Simulation summary

Within PBEsol+D3(BJ), tetragonal SrLa2Hg3 (space group P4/mmm, tetragonal) (sheared by +4.5% between the [100] and [001] axes) is found to have a mean density of states in a window of roughly ±0.2 eV centred on E_F of 0.965 states/eV per atom, an energy difference ΔE with respect to the unstrained lattice of 5.473 meV/atom and a shear stress component of 1.383 GPa.
Within GGA-PBEsol, trigonal LuSc2S3 (space group P-3m1, trigonal) is found to have a bulk resistivity at room temperature of 26 μΩ·cm.
Within GGA-PBEsol, trigonal CsSnO6I (space group P312, trigonal) is found to have an E_f of -1.2 eV/atom.
Within GGA-PBEsol, tetragonal Zr2TiVN4 (space group I4/mmm, tetragonal) (remark: not the ground state) is found to have a mean density of states in a window of roughly ±0.2 eV centred on E_F of 0.576 states/eV per atom, a spin polarization near the Fermi level of 29.57 %, a modulus of rigidity (Hill average) of 162.7 GPa, a Hill-averaged Young's modulus of 404.0 GPa, an elastic tensor component C11 of 547.8 GPa and an elastic tensor component C12 of 104.9 GPa.
Within HSEsol, cubic FeNi2Ge (space group Fm-3m, cubic) is found to have a mean density of states in a window of roughly ±0.2 eV centred on E_F of 0.322 states/eV per atom, a spin polarization near the Fermi level of -13.70 %, a modulus of rigidity (Hill average) of 49.59 GPa, a Hill-averaged Young's modulus of 137.6 GPa, an elastic tensor component C11 of 220.9 GPa and an elastic tensor component C12 of 195.7 GPa.
HgZn4S5 (space group I-4) (+1.6% biaxial strain in the (001) plane) was studied in r²SCAN, where its ε_s equals 11.
orthorhombic Ca2RhNiZn (space group Imm2, orthorhombic) (pressurized to 6 GPa) was studied in r²SCAN, where its minimum optical phonon frequency ω_min at the Γ point (imaginary modes negative) equals 118.2 cm^-1.
orthorhombic Ti3InN (space group Pmmm, orthorhombic) (fixed Zr3InN cell) was studied in GGA-PBEsol, where its mean density of states in a window of roughly ±0.2 eV centred on E_F equals 0.857 states/eV per atom, its orientationally averaged unscreened plasma frequency equals 2.588 eV and its orientationally averaged ρλ figure of merit equals 18.52 10⁻¹⁶ Ω m².
Within GGA-PBEsol, CrNi (space group P4/mmm) is found to have a mean density of states in a window of roughly ±0.2 eV centred on E_F of 1.301 states/eV per atom and a mean Fermi speed of 2.639 10⁵ m/s.
rhombohedral ZrHgSe2 (space group R3m, rhombohedral) was studied in r²SCAN, where its E_f equals -1.2 eV/atom.
cubic ScCu4In (space group F-43m, cubic) was studied in LAK (remark: doubtful: it includes the strain energy of another functional's geometry), where its E_f equals -0.2 eV/atom.
tetragonal PbPtO4 (space group I41md, tetragonal) was studied in r2SCAN-L (remark: doubtful), where its m_e* equals 0.34 m_e.